First-principles data

Cs2CuAuCl2Br4 (space group I4/mmm) | DFT (PBEsol) | mean electron mass 0.28 electron masses
Sn3Br4I2 (space group No. 164), (0001) plane strained biaxially by +2% | rev-vdW-DF2 | mean electron mass 0.54 electron masses
InAl4AsSb4 (space group No. 44) | optPBE-vdW | mean electron mass 0.07 electron masses
GeBi2Te4 (space group No. 166), (10-10) plane strained biaxially by +2% | HSE06 hybrid DFT (remark: doubtful) | mean electron mass 0.13 electron masses
CI3F3Si (space group C2/m), at 3 GPa | r2SCAN+D3(BJ)+SOC (remark: doubtful) | mean electron mass 0.90 electron masses
PtSeO4 (space group No. 63), at 5 GPa | r2SCAN+rVV10 | mean electron mass 0.53 electron masses
K2O (space group P42/mnm) | DFT (PBEsol) | mean electron mass 0.37 electron masses
chlorine azide (space group No. 36), at 4 GPa | HSE06+D3 | mean electron mass 1.10 electron masses
C4H6N2O4 (space group No. 2), at 3 GPa | DFT-LDA (remark: doubtful) | mean electron mass 4.12 electron masses
CaNaAuGeS4 (space group No. 5) | r2SCAN meta-GGA | mean electron mass 0.62 electron masses
GeSi5 (space group No. 164), -2% strain applied along the [0001] axis | DFT (PBEsol) (remark: doubtful: the gap is so narrow that the bands may be inverted) | mean electron mass 0.29 electron masses
CH7P7O4 (space group Pc) | HSE06+D3(BJ) | mean electron mass 2.46 electron masses
SrBi2O6 (space group No. 162), at 7.5 GPa | DFT (PBEsol) | mean electron mass 0.36 electron masses
KGaPbS4 (space group I-4) | r2SCAN meta-GGA | mean electron mass 0.82 electron masses
YScGaN3 (space group No. 44), at 10 GPa | r2SCAN meta-GGA | mean electron mass 0.37 electron masses
calcium nitride chloride (space group No. 166) | DFT (PBEsol) | mean electron mass 0.57 electron masses